We ran PET-OMat-S (machine-learned potential) on orthorhombic Ca2Cr2O5 (Pbam) (+2% (001) biaxial strain) (remark: not the ground state) and found that its volume per atom is 13 Å^3/atom.